{"formula": "BaPd4SnAs2", "sg": "No. 123", "xc": "r2SCAN meta-GGA", "unscreened Drude plasma frequency ħω_p [eV]": 4.34, "minimum unscreened plasma energy over polarizations [eV]": 3.58, "lowest volume plasmon energy Ep [eV]": 12.48, "localised surface plasmon Q factor (−ε1/ε2) for 633 nm light": 0.67, "total solar absorptance of an opaque surface [%]": 41, "VLT (10 nm film) [%]": 45}
{"formula": "Ho6Ni2Sn", "sg": "Immm", "xc": "r2SCAN meta-GGA", "unscreened Drude plasma frequency ħω_p [eV]": 1.67, "minimum unscreened plasma energy over polarizations [eV]": 1.54, "lowest volume plasmon energy Ep [eV]": 13.46, "localised surface plasmon Q factor (−ε1/ε2) for 633 nm light": 0.12, "total solar absorptance of an opaque surface [%]": 44, "VLT (10 nm film) [%]": 28}
{"formula": "CsRbAlF6", "sg": "No. 156", "xc": "r2SCAN meta-GGA", "unscreened Drude plasma frequency ħω_p [eV]": 0.45, "minimum unscreened plasma energy over polarizations [eV]": 0.28, "lowest volume plasmon energy Ep [eV]": 1.12, "spectral width of the transmission window above the plasmon [eV]": 9.66, "total solar absorptance of an opaque surface [%]": 89, "VLT (10 nm film) [%]": 97}
{"formula": "La5Mg4Zn4", "sg": "I4/m", "xc": "r2SCAN meta-GGA", "unscreened Drude plasma frequency ħω_p [eV]": 2.29, "minimum unscreened plasma energy over polarizations [eV]": 2.22, "lowest volume plasmon energy Ep [eV]": 11.43, "localised surface plasmon Q factor (−ε1/ε2) for 633 nm light": 0.38, "total solar absorptance of an opaque surface [%]": 35, "VLT (10 nm film) [%]": 25}
{"formula": "K3Hg11", "sg": "No. 71", "xc": "r2SCAN meta-GGA", "unscreened Drude plasma frequency ħω_p [eV]": 3.33, "minimum unscreened plasma energy over polarizations [eV]": 2.89, "lowest volume plasmon energy Ep [eV]": 6.55, "total solar absorptance of an opaque surface [%]": 46, "VLT (10 nm film) [%]": 29, "spectral width of the hyperbolic regime [eV]": 0.00}
{"formula": "Sr4Au3In", "sg": "Pmm2", "xc": "r2SCAN meta-GGA", "unscreened Drude plasma frequency ħω_p [eV]": 3.23, "minimum unscreened plasma energy over polarizations [eV]": 2.43, "lowest volume plasmon energy Ep [eV]": 2.51, "spectral width of the transmission window above the plasmon [eV]": 0.00, "localised surface plasmon Q factor (−ε1/ε2) for 633 nm light": 0.77, "total solar absorptance of an opaque surface [%]": 40}
{"formula": "SrSiH", "sg": "No. 166", "xc": "r2SCAN meta-GGA", "unscreened Drude plasma frequency ħω_p [eV]": 2.08, "minimum unscreened plasma energy over polarizations [eV]": 0.73, "lowest volume plasmon energy Ep [eV]": 12.70, "onset of interband transitions [eV]": 0.57, "total solar absorptance of an opaque surface [%]": 69, "VLT (10 nm film) [%]": 50}
{"formula": "Co2AlSi", "sg": "No. 123", "xc": "r2SCAN meta-GGA", "unscreened Drude plasma frequency ħω_p [eV]": 5.54, "minimum unscreened plasma energy over polarizations [eV]": 5.44, "lowest volume plasmon energy Ep [eV]": 21.85, "total solar absorptance of an opaque surface [%]": 50, "VLT (10 nm film) [%]": 35, "spectral width of the hyperbolic regime [eV]": 0.00}
{"formula": "Ti2CdC", "sg": "P63/mmc", "xc": "r2SCAN meta-GGA", "unscreened Drude plasma frequency ħω_p [eV]": 4.18, "minimum unscreened plasma energy over polarizations [eV]": 2.00, "lowest volume plasmon energy Ep [eV]": 12.45, "total solar absorptance of an opaque surface [%]": 48, "VLT (10 nm film) [%]": 34, "spectral width of the hyperbolic regime [eV]": 0.00}
{"formula": "Y2InSi2", "sg": "P4/mbm", "xc": "r2SCAN meta-GGA", "unscreened Drude plasma frequency ħω_p [eV]": 3.65, "minimum unscreened plasma energy over polarizations [eV]": 3.53, "lowest volume plasmon energy Ep [eV]": 14.53, "total solar absorptance of an opaque surface [%]": 46, "VLT (10 nm film) [%]": 21, "spectral width of the hyperbolic regime [eV]": 0.00}
{"formula": "Li6PaO6", "sg": "No. 166", "xc": "r2SCAN meta-GGA", "unscreened Drude plasma frequency ħω_p [eV]": 1.37, "minimum unscreened plasma energy over polarizations [eV]": 1.25, "lowest volume plasmon energy Ep [eV]": 22.87, "total solar absorptance of an opaque surface [%]": 87, "VLT (10 nm film) [%]": 91, "spectral width of the hyperbolic regime [eV]": 0.00}
{"formula": "FeCoIrZn", "sg": "No. 216", "xc": "r2SCAN meta-GGA", "unscreened Drude plasma frequency ħω_p [eV]": 5.13, "lowest volume plasmon energy Ep [eV]": 15.42, "total solar absorptance of an opaque surface [%]": 41, "VLT (10 nm film) [%]": 12, "mean interband ε″ (800–2500 nm)": 17}
{"formula": "CaAg2Ga3", "sg": "C2/m", "xc": "r2SCAN meta-GGA", "unscreened Drude plasma frequency ħω_p [eV]": 4.66, "minimum unscreened plasma energy over polarizations [eV]": 3.90, "lowest volume plasmon energy Ep [eV]": 12.32, "localised surface plasmon Q factor (−ε1/ε2) for 633 nm light": 0.53, "total solar absorptance of an opaque surface [%]": 30, "VLT (10 nm film) [%]": 21}
{"formula": "LaNi3PdGa", "sg": "P2/m", "xc": "r2SCAN meta-GGA", "unscreened Drude plasma frequency ħω_p [eV]": 3.48, "minimum unscreened plasma energy over polarizations [eV]": 2.70, "lowest volume plasmon energy Ep [eV]": 12.35, "localised surface plasmon Q factor (−ε1/ε2) for 633 nm light": 0.35, "total solar absorptance of an opaque surface [%]": 37, "VLT (10 nm film) [%]": 24}
{"formula": "Pd6Cu5As", "sg": "Immm", "xc": "r2SCAN meta-GGA", "unscreened Drude plasma frequency ħω_p [eV]": 4.64, "minimum unscreened plasma energy over polarizations [eV]": 4.15, "localised surface plasmon Q factor (−ε1/ε2) for 633 nm light": 0.44, "total solar absorptance of an opaque surface [%]": 36, "VLT (10 nm film) [%]": 27, "spectral width of the hyperbolic regime [eV]": 0.00}
{"formula": "Cu2PdSiS4", "sg": "No. 121", "xc": "r2SCAN meta-GGA", "unscreened Drude plasma frequency ħω_p [eV]": 1.87, "minimum unscreened plasma energy over polarizations [eV]": 1.50, "lowest volume plasmon energy Ep [eV]": 1.89, "spectral width of the transmission window above the plasmon [eV]": 0.00, "total solar absorptance of an opaque surface [%]": 65, "VLT (10 nm film) [%]": 87}